## Sr4CaYCu4Co2O14 (C2/m, no. 12)
r2SCAN+U results
46 component of the elastic stiffness tensor in Voigt notation: 0.0 GPa